Ge(111)-H surface (one H on each top Ge atom) at an adsorbed HCl coverage of 4.8 per nm², A = 1.25 nm² per surface cell by r²SCAN+rVV10 (remark: a rebuilt layer, which a real surface needn't reach; from a provisional projection) -> mean H-Ge ICOHP for added hydrogen bonded to 1 Ge -6.10 eV, mean H-Ge bond order (ICOBI) for added H bonded to 1 Ge 0.93